At the r2SCAN meta-GGA level, a (120)-oriented surface of vanadium(II) oxide (VO) (Pmmn, no. 59) shows a surface energy per unit area of 2.04 J/m^2.
According to r2SCAN meta-GGA, MgBe2P2 (P-4m2) has a mean atomic volume of 16.2 Å³ per atom.
At the DFT (PBEsol) level, Sc6AgGaC2 (scandium silver gallium carbide) (Fm-3m, no. 225) shows a mean atomic volume of 17.7 Å³ per atom.
At the r²SCAN+U level, copper(I) orthovanadate (Cu3VO4) (I-42m, no. 121) shows a mass per unit volume of 5.52 g/cm^3.
At the r²SCAN+rVV10 level, PtOF2 (Pnnm) shows a theoretical smallest direct band-gap energy Eg,dir of 1.51 eV.
According to r2SCAN meta-GGA, a (101)-oriented surface of AgSnF5·H2O (Pc, no. 7) has a surface energy per unit area of 0.28 J/m^2.
At the r2SCAN meta-GGA level, a (110)-oriented surface of Al2GeS (I-42d, no. 122) shows a VBM depth below vacuum of 5.22 eV.
At the r2SCAN meta-GGA level, SrMo2O7 (strontium molybdenum oxide) (P1, no. 1) shows a mean atomic volume of 14.3 Å³ per atom.
According to r2SCAN meta-GGA, CaY2O4 (calcium yttrium oxide) (I-42d, no. 122) has a bulk modulus B0 of 133 GPa.
At the r2SCAN meta-GGA level, TaMoCrC (tantalum molybdenum chromium carbide) (P4/nmm, no. 129) shows a maximum local magnetic moment of 1.51 μ_B, a μ0M of 0.00 T, an unsigned degree of spin polarisation at EF of 0.00 % and an energy of the lowest non-ferromagnetic order relative to the ferromagnetic state of -76 meV per magnetic atom.
According to r2SCAN meta-GGA, SrNiC (strontium nickel carbide) (Cm, no. 8) has a mean atomic volume of 17.5 Å³ per atom.
At the r2SCAN meta-GGA level, CoNiPd2Cu (I4mm) shows a mass per unit volume of 10.35 g/cm^3, an energy relative to competing phases of 57 meV atom⁻¹, an E_coh of 4.30 eV/atom and a Fermi-level density of states of 0.86 per eV per atom.
According to r2SCAN meta-GGA, Y4CoPd11 intermetallic (I4/mmm, no. 139) (remark: the magnetic order is undecided) has a magnetic moment of 0.13 μB/atom.
According to r2SCAN meta-GGA, Cr4InGeC2 (P63/mmc, no. 194) has a magnetic moment of 0.02 μB/atom.
According to r2SCAN meta-GGA, the (11-1) surface of Sc2Fe (P-1) has a surface energy per unit area of 1.52 J/m^2.
At the r²SCAN+rVV10 level, rock-salt LiBr (Fm-3m) shows a rigidity modulus of 20 GPa and a tensile modulus of 49 GPa. Experimentally, it has a shear modulus of 15.06 GPa (rock salt, 295 K, Hill average of single-crystal elastic constants, ultrasonic pulse) and a Young's modulus of 37.67 GPa (NaCl structure, polycrystal, 298 K, Voigt-Reuss-Hill average of single-crystal constants, from single-crystal elastic constants).